Calculated properties

An In atom (bonded to 6 O; 3.16 Å from the defect) at interstitial H (charge -1; as H on metal; nearest metals Zn at 1.6 Å, In at 1.9 Å, Zn at 2.7 Å, Zn at 3.0 Å and Zn at 3.1 Å) in In-Zn-O in the amorphous phase (In:Zn at. ratio 1:3) was studied in HSE06 on r²SCAN geometries (remark: such values missed their lab check, which had only other elements; a learned potential made the glass; usually not the lowest form at this charge; the sign means little, as η is near 1), where its ¹¹⁵In quadrupole coupling C_Q (eQV_zz/h) equals -210 MHz.